Computed values

monoclinic HfO2, copper in an interstitial position paired with an yttrium atom occupying a hafnium lattice site, charge -2, atom: Y with 7 O at 2.15 to 2.36 Å, part of the defect by HSE06 ΔSCF on r2SCAN geometries (remark: such values missed their lab check, which had only other elements) → Y 3d binding energy minus that of yttrium substituting for hafnium in charge state -1 -0.09 eV